First-principles data

At the DFT-PBEsol level, Ni7Mn (Im-3m) shows a volume of 10.7 Å3/atom.